Crystal & Case & Theory & d(Al–Cl) at the transition state for the bond being cleaved [angstrom] & Imaginary frequency of the transition state (magnitude, rigid slab) [cm⁻¹] & net QTAIM charge on the adsorbate in the transition state [e] & ZPE(TS) − ZPE(reactant state) [eV] \\
\hline
the reaction Al(CH3)3Cl* → Al(CH3)3* + Cl* on Al/Rh-terminated RhAl(110) & - & rev-vdW-DF2 & 3.32 & 74 & -0.32 & -0.01 \\
Al(Me-amd)Cl* → Al(Me-amd)* + Cl* on the Al/Ir-terminated IrAl(110) surface & Me-amd: N,N'-dimethylacetamidinate & rev-vdW-DF2 & 2.69 & 95 & 0.57 & -0.06 \\
dissociation of Al(CH$_3$CH(CH$_2$)CH$_3$)Cl$_2$* into Al(CH$_3$CH(CH$_2$)CH$_3$)Cl* and Cl* on Al-terminated Al$_3$Ta(110) & - & rev-vdW-DF2 & 4.25 & 25 & -1.16 & -0.02 \\